Simulation summary

formula	space group	system	theory	remark	surface energy σ [J/m²]
Ni-Cu-Sn compound Ni2CuSn	Cmcm, #63	(001) face, d_slab = 6.5 Å	LDA	doubtful: it includes the strain energy of another functional's geometry	1.63
galena (PbS)	Fm-3m, #225	(110) face, d_slab = 10.4 Å	GGA-PBE	doubtful: it includes the strain energy of another functional's geometry	0.44
silver subfluoride (Ag2F)	-	(10-10) face, d_slab = 7.6 Å	GGA-PBE	-	0.66
thorium germanide Th3Ge2	P4/mbm, #127	(101) face, d_slab = 5.5 Å	r²SCAN	-	1.52